Calculations on AgCuZnSiSe4 [I-4] with DFT-PBEsol (remark: doubtful: the gap is so narrow that the bands may be inverted) yield a CBM effective mass of 0.06 m0.
With WC, we obtain for Tl2ZrF6 [P-3m1] (under biaxial strain of +1% in the (0001) plane) a theoretical band gap Eg of 4.90 eV.
Calculations on Ti2Zn2InGa [P-6m2] with PET-OMAD-S (machine-learned potential) (remark: without LO-TO splitting) yield a highest-frequency Γ mode without LO–TO splitting of 257 1/cm.
With MACE-MPA-0 (machine-learned potential), we obtain for TiSiO4 (titanium orthosilicate) [P6_3mc] a lowest ω_opt(Γ) (< 0 if imaginary) of -65.36 1/cm.
With r2SCAN+D4, we obtain for Sb2O2S [P21/m] a volume per atom of 21.7 Å3/atom.
With DFT-HSE06, we obtain for ZnCdHfO4 [Amm2] a theoretical band gap Eg of 3.31 eV.
With r2SCAN0, we obtain for Ag2HgGeS3Te [Cm] (under biaxial strain of -1.5% in the (001) plane) a theoretical lowest direct band-gap energy E_dir of 1.888 eV, an E_strained − E_unstrained of 1.990 meV/atom and an average in-plane stress (σxx + σyy)/2 (tensile > 0) of -0.860 GPa.
Calculations on ordered PbS0.5Te0.5 [Pmn2_1] with DFT-HSE06 yield a theoretical lowest direct band-gap energy E_dir of 0.984 eV.
Calculations on TaSe2H [R3m] with DSH yield a theoretical band gap Eg of 2.49 eV.
With DFT-PBEsol, we obtain for Mg4IrAgGe2 [P-6m2] a N(E) within ~0.2 eV of EF of 0.241 states/eV per atom, a Hill-averaged shear modulus GH of 47.39 GPa, a Young's modulus (Voigt–Reuss–Hill average) of 119.9 GPa, a C11 of 180.3 GPa, a C12 of 92.89 GPa and a C13 of 25.96 GPa.
With SOGGA, we obtain for CsRbLi4I6 [C2/m] a CBM effective mass of 0.31 m0.
Calculations on Ca2AsI [R-3m] with DFT (LDA) yield a Hill-averaged shear modulus GH of 23.76 GPa, a Young's modulus (Voigt–Reuss–Hill average) of 59.02 GPa, a C11 of 76.80 GPa, a C12 of 22.42 GPa and a C13 of 22.56 GPa.